Q: What does r2SCAN+U give for Fe3 O6 V1 [No. 12]?
A: The mass density is 4.77 g/cc.

Task: estimate the r2SCAN+rVV10 result for Br6 Hg2 Rb1 Tl1 [No. 11].
Answer: mass density 5.99 g/cc, formation energy ΔEcp relative to the most competing phases 22 meV atom⁻¹ and E_coh 2.28 eV/atom

Q: What does DFT-r2SCAN give for La2 N3 Re1 [No. 71]?
A: The mass density is 8.90 g/cc and the DOS at the Fermi level is 0.54 per eV per atom.

Task: estimate the r2SCAN+U result for Cs1 Fe1 Ge1 O4 [No. 9].
Answer: mass density 4.22 g/cc and formation energy ΔEcp relative to the most competing phases 18 meV atom⁻¹

Q: What does r2SCAN+U give for B2 Mn3 O6 [No. 148]?
A: The mass density is 4.13 g/cc and the formation energy ΔEcp relative to the most competing phases is 11 meV atom⁻¹.
In experiments on B2 Mn3 O6 (jimboite, Pnnm), the density is 4.09 g/cm³ (calculated from X-ray cell).

Q: What does DFT-r2SCAN give for Cs2 F6 Hf1 [No. 164]?
A: The mass density is 5.27 g/cc, the formation energy ΔEcp relative to the most competing phases is -43 meV atom⁻¹ and the E_coh is 5.16 eV/atom.

Task: estimate the DFT-PBE result for K2AgSb [Cmcm].
Answer: mass density 3.63 g/cc, formation energy ΔEcp relative to the most competing phases -31 meV atom⁻¹ and E_coh 2.16 eV/atom

Q: What does DFT-r2SCAN give for Ni9 Ti1 Zr2 [No. 194]?
A: The mass density is 8.50 g/cc, the E_coh is 5.25 eV/atom and the DOS at the Fermi level is 0.262 per eV per atom.

Q: What does r2SCAN+rVV10 give for La1 Pt1 Sb1 [No. 216]?
A: The mass density is 9.59 g/cc and the E_coh is 5.65 eV/atom.

Q: What does r2SCAN+U give for CsCrBr3 [C2/c]?
A: The mass density is 4.24 g/cc and the formation energy ΔEcp relative to the most competing phases is -31 meV atom⁻¹.

Task: estimate the DFT-r2SCAN result for Gd1 Pd7 [No. 225].
Answer: mass density 11.64 g/cc, formation energy ΔEcp relative to the most competing phases -7 meV atom⁻¹, E_coh 4.52 eV/atom and DOS at the Fermi level 0.90 per eV per atom

Task: estimate the DFT-PBE result for I [P3121].
Answer: mass density 4.41 g/cc, formation energy ΔEcp relative to the most competing phases 113 meV atom⁻¹, E_coh 1.21 eV/atom and DOS at the Fermi level 1.09 per eV per atom
In experiments on I (Cmce), the cohesive energy is 1.107 eV per atom (atomization enthalpy at 298 K). In experiments on I2 (rhombic, Cmce), the density is 4.93 g/cm³.